{"compound": "bare (001) surface of monoclinic HfO2", "system": "surface Hf atom (bonded to 6 O, and to Cl of the adsorbate; 1.1 Å below the adsorbate-free surface's top heavy atom) beside intact adsorbed BCl3, adsorbate coverage of 0.95 per nm²", "method": "HSE06 ΔSCF on r2SCAN+rVV10 geometries", "remark": "its lab check passed, but had no case like this; the surface is metastable, as it has a lower form; at best metastable, as a reacted form is lower; a bond of the surface opens; less sure for a transition metal in a compound", "Hf 4f7/2 binding energy shift relative to the substrate peak [eV]": -0.26}